First-principles data

Task: estimate the r2SCAN+rVV10 result for ThSnTe3 (Pnma).
Answer: net magnetic moment 0.00 μB/atom

Q: What does r²SCAN give for Sc₈CN₃ (R3̄m, rhombohedral)?
A: The volume is 16.3 Å³/atom.

Task: estimate the r²SCAN result for the (32̄1̄2) surface plane of Mg₇Si₆PoF₄₂ (R3̄, rhombohedral) (remark: perhaps lowered by a distortion).
Answer: surface energy 0.78 J/m2

Q: What does r2SCAN+U give for the yttrium vanadium oxide YVO₄ (I4₁/amd, tetragonal)?
A: The density is 4.24 g/cm³ and the energy above competing phases is -194 meV/atom.
Measurements on YVO4 (I41/amd) find a density of 4.21 g/cm³ (wakefieldite, synthetic).

Task: estimate the r²SCAN result for TaIr₇ intermetallic (P4/mmm, tetragonal).
Answer: bulk modulus 362 GPa

Q: What does r²SCAN give for the (0 0 1) surface plane of scandium indium aluminum oxide ScInAl₂O₆ (Pmc2₁, orthorhombic)?
A: The surface energy is 1.77 J/m2.

Task: estimate the r²SCAN result for Sc₃Zr₃Ni₂ intermetallic (Pmc2₁, orthorhombic).
Answer: net magnetic moment 0.00 μB/atom

Task: estimate the r²SCAN result for the (0 1 0) surface plane of tin oxide Sn₅O₆ (Cc, monoclinic).
Answer: surface energy 0.52 J/m2